DFT results

* arsenic dangling bond (backed by two gallium atoms and one indium atom) with added hydrogen near the interface of In$_{0.5}$Ga$_{0.5}$As(110) with Al$_2$O$_3$, 1.0 Å into the In0.5Ga0.5As from interface 2, the lower (110) face of In0.5Ga0.5As against Al2O3: HISS (remark: one site in one model; shallow levels aren't counted; a lower structure may be missing) stable charge across the gap of In0.5Ga0.5As 0.00 e